We ran r2SCAN+rVV10 on the (100) surface of BiInS in Pnma and found that its ionisation potential from a semi-local functional is 5.87 eV and its EA (semi-local DFT) is 5.03 eV.

We ran r2SCAN+rVV10 on AlSbTeZn in No. 160 and found that its G is 24 GPa and its tensile modulus is 61 GPa.

When AlO3Sc perovskite in No. 62 is calculated with evGW0, the computed bandgap energy is 8.20 eV.

When C2NbSc in No. 166 is calculated with r2SCAN+rVV10, the volumetric mass density is 5.74 g/cm^3, the energy relative to competing phases is -42 meV atom⁻¹, the cohesion energy is 7.38 eV per atom and the Fermi-level density of states is 0.13 per eV per atom.

We ran r2SCAN0 on Al2O5Sn in No. 63 and found that its computed bandgap energy is 6.51 eV.

When Zn2MnTa2O8 in C2/c is calculated with r2SCAN+U, the bulk elastic modulus is 146 GPa.

We ran HSE06 on Zn3BeO4 in Pmn21 and found that its computed bandgap energy is 3.47 eV.

When N4Zr3 in No. 62 is calculated with HSE06 with spin-orbit coupling where it matters, at 300 K, the valence-band DOS effective mass md* from HSE06 is 0.82 m_0.